Boltzmann equation in r2SCAN gives braggite PdPt3S4 (temperature: 300) a mean lattice thermal conductivity at 300 K by the Boltzmann equation in r2SCAN of 26.95 W/(m K), a lattice thermal conductivity in its worst direction at 300 K by the Boltzmann equation in r2SCAN of 23.75 W/(m K), a ratio of the best direction's lattice thermal conductivity to the worst's at 300 K by the Boltzmann equation in r2SCAN of 1.20, a mean width of the phonons, as a share of their frequency, in r2SCAN at 300 K of 0.2 % and a share of the lattice thermal conductivity that is tunnelling between modes at 300 K by the Boltzmann equation in r2SCAN of 0.43 %.
Boltzmann equation in r2SCAN predicts that Cs6Cr7Te10 (#38) (temperature: 300) (remark: without scattering by spins) has a mean lattice thermal conductivity at 300 K by the Boltzmann equation in r2SCAN of 0.39 W/(m K), a lattice thermal conductivity in its worst direction at 300 K by the Boltzmann equation in r2SCAN of 0.25 W/(m K) and a ratio of the best direction's lattice thermal conductivity to the worst's at 300 K by the Boltzmann equation in r2SCAN of 1.97.